Computed values

binary-encounter-Bethe (BEB) theory on G0W0 levels//ωB97X-D3(BJ) predicts that gaseous GeHI2 (name: diiodogermyl radical) (remark: this method missed its lab check) has a maximum total ionisation cross section by electron impact of 15.6 Å².
binary-encounter-Bethe (BEB) theory on G0W0 levels//ωB97X-D3(BJ) gives gaseous SnCp2 (name: bis(cyclopentadienyl)tin) (remark: this method missed its lab check) a maximum total ionisation cross section by electron impact of 29.7 Å².